Calculated properties

Compound; Space group; System; Method; Remark; Defect formation energy [eV]
tetragonal C1 N1 O2 Sc4; #139; neutral carbon monovacancy (V_C), 40-atom cell, from the pure elements; r2SCAN; -; 2.0
trigonal Ag1 F6 Rb1 Si1; #149; neutral interstitial hydrogen (H_i), 27-atom cell, from the pure elements; HSE06; doubtful: it includes the strain energy of another functional's geometry; 1.3
Ag3GaAl2; Pmmn; neutral H interstitial, 24-atom cell, from the pure elements; mBEEF; doubtful: it includes the strain energy of another functional's geometry; 1.0
cubic Al2 Hf6 N1; #225; neutral interstitial carbon (C_i), 36-atom cell, from the pure elements; r²SCAN-L; doubtful: it includes the strain energy of another functional's geometry; -0.8
trigonal Hf1 Pt1 S8 Sn2; #156; neutral tin monovacancy (V_Sn) (site 1 of 2), 36-atom cell, from the pure elements; r2SCAN; doubtful: it includes the strain energy of another functional's geometry; 3.5
Mg4LaGa3; P4/mmm; neutral Ga-on-Mg antisite, 32-atom cell, from the pure elements; vdW-DF-C09; doubtful: it includes the strain energy of another functional's geometry; -0.1
tetragonal Mn3 Pd4 Zn1; #139; neutral palladium monovacancy (V_Pd), 32-atom cell, from the pure elements; r²SCAN+rVV10; doubtful: it includes the strain energy of another functional's geometry; 2.1
tetragonal Ba2 Cu1 Sr2; #123; neutral strontium antisite on the barium site (Sr_Ba) (14-fold site), 30-atom cell, from the pure elements; MACE-MPA-0 (machine-learned potential); -; 0.0
ScHf4N4; I4/m; neutral N vacancy, 36-atom cell, from the pure elements; PBEsol; -; 4.0
orthorhombic Fe1 Mn2 Ni8 Pd1; #38; neutral nickel monovacancy (V_Ni) (site 3 of 5), 24-atom cell, from the pure elements; HSE06; doubtful: it includes the strain energy of another functional's geometry; 2.3
tetragonal Nb2 Ta1 W5; #139; neutral tungsten monovacancy (V_W) (next to 4 Nb, 2 Ta and 2 W), 32-atom cell, from the pure elements; r2SCAN; -; 3.5
tetragonal H5 La2; #141; neutral interstitial carbon (C_i), 28-atom cell, H-rich; PBEsol; -; 1.5
Al1 P1 S1 Si1; -; neutral silicon antisite on the aluminum site (Si_Al) in a sheet, 48-atom cell, from the pure elements; PBEsol; -; 2.3
SnGe2Si4; Imm2; neutral Si-on-Ge antisite (next to 2 Ge and 2 Sn), 28-atom cell, from the pure elements; MACE-MPA-0 (machine-learned potential); -; 0.1
tetragonal Au1 Ca2 Mg1; #123; neutral calcium monovacancy (V_Ca), 32-atom cell, from the pure elements; PET-OMAD-S (machine-learned potential); -; 1.5
orthorhombic Al1 O1 Zr3; #63; neutral aluminum monovacancy (V_Al), 30-atom cell, from the pure elements; r2SCAN; -; 2.9